DFT results

bare W(110), tetrakis(dimethylamido)hafnium adsorbed on a full inhibitor layer of butylphosphonic acid (bound by BuPO3H2 → PC4H10O3* + ½ H2; 5.4 per nm²), 1.48 nm² cell by r²SCAN+rVV10 → shortest distance from the molecule's Hf to an inhibitor's H 3.14 Å, height of the precursor's Hf above the undisturbed layer's top heavy atom 3.0 Å, net Bader charge of the adsorbed molecule 0.02 e
bare Cu(111), (cyclopentadienyl)tris(dimethylamido)hafnium adsorbed on a full inhibitor layer of HCOOH (bound by HCOOH → CHO2* + ½ H2; 6.7 per nm²), 1.48 nm² cell by r²SCAN+rVV10 → shortest distance from the molecule's Hf to an inhibitor's H 3.07 Å, height of the precursor's Hf above the undisturbed layer's top heavy atom 3.8 Å, net Bader charge of the adsorbed molecule 0.04 e
clean Ru(0001) surface, HfCl4 adsorbed on a full inhibitor layer of pivalic acid (bound by tBuCOOH → C5H9O2* + ½ H2; 3.8 per nm²), less one molecule per cell,, surface cell area 1.57 nm² by r²SCAN+rVV10 (remark: it binds more strongly between the inhibitors) → shortest distance from the molecule's Hf to an inhibitor's H 3.21 Å, height of the precursor's Hf above the undisturbed layer's top heavy atom 1.4 Å, net Bader charge of the adsorbed molecule -0.01 e